Computed values

DFT (r2SCAN) predicts that a (001)-oriented cubic PdSi surface in P2$_{1}$3, No. 198 (slab thickness = 4.8 Å) has an electron work function of 4.72 eV.

AM05 predicts that a (110)-oriented slab of LiPd$_{2}$Sn (thickness ≈ 9 Å) has an electron work function of 4.06 eV.

DFT (PBE) predicts that a (111)-oriented slab of Ni$_{3}$Fe (approximately 8 Å thick, with Pt on the outermost Ni sites) has an electron work function of 5.34 eV.

DFT (PBE) gives a (10-10)-oriented trigonal Cu$_{2}$Al$_{3}$ surface in P-3m1, No. 164 (slab thickness = 10.8 Å) an electron work function of 4.56 eV.

DFT (r2SCAN) predicts that a (100)-oriented tetragonal ThPt$_{2}$Si$_{2}$ surface in P4/nmm, No. 129 (slab thickness = 6.4 Å) has an electron work function of 4.17 eV.

DFT (PBE) gives a (100)-oriented orthorhombic TiPdSi$_{2}$ surface in Pmn2$_{1}$, No. 31 (slab thickness = 5.9 Å) an electron work function of 4.58 eV.

DFT (PBE) gives a (100)-oriented monoclinic PdPtS$_{2}$ surface in P2/m, No. 10 (slab thickness = 21.4 Å) an electron work function of 5.31 eV.

DFT (PBEsol) predicts that a (001)-oriented bcc Mo surface (slab thickness = 9.4 Å) has an electron work function of 3.98 eV. Experiment gives it a work function of 4.53 eV (bcc, single crystal, (001) face).

DFT (PBEsol) predicts that a (100)-oriented monoclinic ordered Hf$_{0.5}$Ti$_{0.5}$Ge$_{0.5}$Si$_{1.5}$ surface in C2, No. 5 (slab thickness = 8.6 Å) has an electron work function of 4.11 eV.

DFT (PBEsol) predicts that a (010)-oriented orthorhombic HfTiN surface in Cmmm, No. 65 (slab thickness = 14.9 Å) has an electron work function of 3.61 eV.

DFT (r2SCAN) gives a (11-20)-oriented hexagonal NbS surface in P-6m2, No. 187 (slab thickness = 4.9 Å) an electron work function of 3.93 eV.

DFT (PBEsol) gives a (010)-oriented slab of Ta$_{2}$O$_{5}$ (approximately 13 Å thick, with S on the outermost O sites) an electron work function of 4.35 eV.

PBE+D3(BJ) predicts that a 2D sheet of vulcanite (CuTe) (3 layers thick) has an electron work function of 4.41 eV.

PBE+D4 predicts that a (100)-oriented tetragonal CaN$_{2}$ surface in I4/mmm, No. 139 (slab thickness = 5.3 Å) has an electron work function of 2.55 eV.

RPBE predicts that the (001) surface of rutile MoO2 in P42/mnm (7.9 Å film) has an electron work function of 3.62 eV. Experimentally, MoO2 (P21/c) has a work function of 5.9 eV (photoemission spectroscopy).

hybrid DFT (HSE06) predicts that a 2D sheet of SbVTe$_{4}$ (remark: doubtful: this k-mesh is coarse for a metal) has an electron work function of 5.09 eV.